Calculated properties

Crystal, System, Method, Remark, Result
monoclinic Ga2O3, "Ca_Ga-V_O associate, O site with 3 Ga neighbours at a mean 1.91 Å and Ga site with 6 O neighbours at a mean 2.00 Å, magnetic moment 0 μ_B at q = +1 and 1 μ_B at q = 0", DD-r²SCAN, one charge is never the lowest (negative U); from an extrapolated curve; such values missed their lab check, "relaxation energy (charge 0, from the geometry of charge +1) 2.45 eV"
the reaction (CH3)3CNH2* → CH3C(CH2)(CH3)NH2* + H* on Ru(0001) precovered with 0.6 cymene per nm², "1.59 nm² cell, cymene: p-cymene", rev-vdW-DF2, this method missed its lab check on clean surfaces' barriers; any barrier to entering the layer is left out, energy of the transition state relative to the gas-phase reactant -0.60 eV
single Ga_Si substitutional defect in the first atomic layer of tetragonal MoSi2(110) with mixed Mo/Si termination, -, RPBE on rescaled rev-vdW-DF2 geometries, the same calculation in rev-vdW-DF2 missed its lab check on pure metals, "substitution energy (Ga taken from gaseous GaH3 minus 3/2 H2, Si returned to solid Si) -1.08 eV; segregation energy (from the like site 4.5 Å deep, negative if this site is favored) -0.60 eV"
O_i point defect near the interface of a-Al2O3 on a-InGaZnO4, "5.0 Å from interface 2 in a-Al2O3, bonded to 1 O for q = +2 and to 3 Al for q = -2", r2SCAN meta-GGA, one site in one model; one charge is only metastable; the glass itself may hold the carrier; its depth differs with its charge; the same calculation in HSE06 missed its lab check, transition level above valence band of amorphous InGaZnO4 (+1/0) -0.05 eV